DFT results

| Formula | Space group | Case | Theory | Remark | Result |
|---|---|---|---|---|---|
| CuAu-ordered GaAlN₂ | - | P = 5 GPa | r2SCAN | - | calculated minimum direct energy gap 3.542 eV |
| NbPd2 | Immm | -2% biaxial strain in the (100) plane | PET-OMat-S (machine-learned potential) | without LO-TO splitting | top zone-centre optical mode 204 1/cm |